DFT results

RhH(CO)4 adsorbed on the Rh(111) surface precovered with 6.0 × 10^14 CO/cm² (supercell area of 1.01 nm²) was studied in rev-vdW-DF2 (remark: this method missed its lab check on clean surfaces; a ligand is bound by another atom than usual; an adsorbed state may be short-lived; it may split as it lands; a bond is so stretched that an adsorbate may be little more than its pieces; it binds differently on the clean surface), where its coverage-induced change in adsorption energy from the clean surface (positive if weaker) equals 0.54 eV.

SiH2Cl2 adsorbed on Ni/Si-terminated NiSi(111) precovered with 7.8 Ni per nm² (1.16 nm² cell) was studied in RPBE//rev-vdW-DF2 (remark: the same calculation in rev-vdW-DF2 missed its lab check on clean surfaces; a pose with a barely broken bond is lower; an adsorbed state may be short-lived; it may split as it lands; it binds differently on the clean surface), where its coverage-induced change in adsorption energy from the clean surface (positive if weaker) equals -1.12 eV.

Within rev-vdW-DF2, Mo(N(CH3)2)4 adsorbed on Si-terminated tetragonal MoSi2(112) precovered with 4.8 I per nm² (1.65 nm² cell) (remark: this method missed its lab check on clean surfaces; includes a transfer of charge that depends on the cell, and is probably overstated; an adsorbed state may be short-lived; it binds differently on the clean surface) is found to have a coverage-induced change in adsorption energy from the clean surface (positive if weaker) of 1.56 eV.

Ir(MeCp)(cod) adsorbed on Ir(111) precovered with 7.4 O per nm² (1.61 nm² cell, cod: 1,5-cyclooctadiene) was studied in optB88-vdW//rev-vdW-DF2 (remark: the same calculation in rev-vdW-DF2 missed its lab check on clean surfaces; includes a transfer of charge that depends on the cell, and is probably overstated; it binds differently on the clean surface), where its coverage-induced change in adsorption energy from the clean surface (positive if weaker) equals -0.15 eV.

RuO(chd) adsorbed on Ru(10-15) precovered with 11.8 O per nm² (1.35 nm² cell, chd: 1,3-cyclohexadiene) was studied in RPBE//rev-vdW-DF2 (remark: the same calculation in rev-vdW-DF2 missed its lab check on clean surfaces; the layer rearranges into a higher form than its reference, and a lower one may exist; an adsorbed state may be short-lived; the search may have missed a lower arrangement of the layer; it binds differently on the clean surface), where its coverage-induced change in adsorption energy from the clean surface (positive if weaker) equals 3.21 eV.

Within optB88-vdW//rev-vdW-DF2, SiH2I2(ads) on TaSi2(10-12) (Si-term., 3.9 N(CH3)2/nm² preadsorbed) (supercell area of 1.53 nm²) (remark: the same calculation in rev-vdW-DF2 missed its lab check on clean surfaces; an adsorbed state may be short-lived; it may split as it lands; it binds differently on the clean surface) is found to have a coverage-induced change in adsorption energy from the clean surface (positive if weaker) of 0.61 eV.

Zn(C2H5)2 adsorbed on the Mo(110) surface precovered with 3.6 × 10^14 C2H5/cm² (supercell area of 1.12 nm²) was studied in r2SCAN+rVV10//rev-vdW-DF2 (remark: the same calculation in rev-vdW-DF2 missed its lab check on clean surfaces; the layer rearranges into a higher form than its reference, and a lower one may exist; an adsorbed state may be short-lived; it may split as it lands), where its coverage-induced change in adsorption energy from the clean surface (positive if weaker) equals 0.28 eV.

Within r2SCAN+rVV10//rev-vdW-DF2, AlCl3 coadsorbed with a pre-existing acetylacetonate adlayer (2.5 acac per nm²) on an Al/Sc-terminated Al3Sc(111) slab (2.03 nm² cell, acac: acetylacetonate) (remark: the same calculation in rev-vdW-DF2 missed its lab check on clean surfaces; the layer rearranges into a higher form than its reference, and a lower one may exist; the clean surface's cell may differ in width) is found to have a coverage-induced change in adsorption energy from the clean surface (positive if weaker) of -0.04 eV.

Within RPBE//rev-vdW-DF2, SiH3Cl on Si-terminated MnP-type RhSi(011) (cell axes b < a < c) pre-covered with 12.6 Si/nm² (supercell area of 1.58 nm²) (remark: the same calculation in rev-vdW-DF2 missed its lab check on clean surfaces; an adsorbed state may be short-lived; the search may have missed a lower arrangement of the layer; the clean surface was searched harder than the layer; it binds differently on the clean surface) is found to have a coverage-induced change in adsorption energy from the clean surface (positive if weaker) of 0.10 eV.

CH2CCH2 adsorbed on Ni-terminated δ-Ni2Si(100) (axes b < a < c) precovered with 8.6 SiCl per nm² (1.05 nm² cell) was studied in r2SCAN+rVV10//rev-vdW-DF2 (remark: the same calculation in rev-vdW-DF2 missed its lab check on clean surfaces; the layer has a lower arrangement that the search missed; it binds differently on the clean surface), where its coverage-induced change in adsorption energy from the clean surface (positive if weaker) equals 1.73 eV.

TiF4* on Al3Ti(110) (Al-terminated) with 15.0 F per nm² pre-adsorbed (supercell area of 1.4 nm²) was studied in RPBE//rev-vdW-DF2 (remark: the same calculation in rev-vdW-DF2 missed its lab check on clean surfaces; the surface itself rearranges; an adsorbed state may be short-lived; the layer has a lower arrangement that the search missed; may include a further rebuilding of the surface; it binds differently on the clean surface), where its coverage-induced change in adsorption energy from the clean surface (positive if weaker) equals 1.42 eV.

Within rev-vdW-DF2, Cu(dmap)2 adsorbed on Al-terminated θ-CuAl2(001) precovered with 15.9 Al per nm² (1.83 nm² cell, dmap: 1-dimethylamino-2-propoxide) (remark: this method missed its lab check on clean surfaces; an adsorbed state may be short-lived; a bond is so stretched that an adsorbate may be little more than its pieces; the clean surface was searched harder than the layer; it binds differently on the clean surface) is found to have a coverage-induced change in adsorption energy from the clean surface (positive if weaker) of 0.52 eV.

WBr5 adsorbed on the silicon-terminated (112) face of tetragonal WSi2 already covered with 5.6 bromine atoms per square nanometer (supercell area of 1.24 nm²) was studied in rev-vdW-DF2 (remark: this method missed its lab check on clean surfaces; the surface itself rearranges; the layer rearranges into a higher form than its reference, and a lower one may exist; the layer has a lower arrangement that the search missed; it binds differently on the clean surface), where its coverage-induced change in adsorption energy from the clean surface (positive if weaker) equals 2.97 eV.

SiH2Cl2 on Ru/Si-terminated RuSi(110) (CsCl type) with 7.2 Cl/nm² precoverage (supercell area of 0.97 nm²) was studied in optB88-vdW//rev-vdW-DF2 (remark: the same calculation in rev-vdW-DF2 missed its lab check on clean surfaces; the layer rearranges into a higher form than its reference, and a lower one may exist; an adsorbed state may be short-lived; it may split as it lands), where its coverage-induced change in adsorption energy from the clean surface (positive if weaker) equals 1.06 eV.

Pt(CH3)3Cp adsorbed on Si-terminated PtSi(011) (axes b < a < c) precovered with 5.7 I per nm² (supercell area of 1.58 nm²) was studied in optB88-vdW//rev-vdW-DF2 (remark: the same calculation in rev-vdW-DF2 missed its lab check on clean surfaces; it binds differently on the clean surface), where its coverage-induced change in adsorption energy from the clean surface (positive if weaker) equals 0.32 eV.

Ti(CH3CH(CH3)O)4 adsorbed on Si-terminated C54-TiSi2(111) precovered with 7.7 Cl per nm² (supercell area of 1.82 nm²) was studied in optB88-vdW//rev-vdW-DF2 (remark: the same calculation in rev-vdW-DF2 missed its lab check on clean surfaces; the surface itself rearranges; an adsorbed state may be short-lived; may include a further rebuilding of the surface; the clean surface was searched harder than the layer; it binds differently on the clean surface), where its coverage-induced change in adsorption energy from the clean surface (positive if weaker) equals 1.08 eV.

Within RPBE//rev-vdW-DF2, SiH4* on Mo3Si(110) (Si-terminated) with 7.4 Br per nm² pre-adsorbed (supercell area of 1.35 nm²) (remark: the same calculation in rev-vdW-DF2 missed its lab check on clean surfaces; it binds differently on the clean surface) is found to have a coverage-induced change in adsorption energy from the clean surface (positive if weaker) of 0.93 eV.

SiCl4 on Si-terminated CoSi2(111) with 3.4 acac nm⁻² preadsorbed (1.49 nm² cell, acac: acetylacetonate) was studied in optB88-vdW//rev-vdW-DF2 (remark: the same calculation in rev-vdW-DF2 missed its lab check on clean surfaces; the surface itself rearranges; the layer rearranges into a lower form than its reference; the layer has a lower arrangement that the search missed; the clean surface's cell may differ in width), where its coverage-induced change in adsorption energy from the clean surface (positive if weaker) equals 0.01 eV.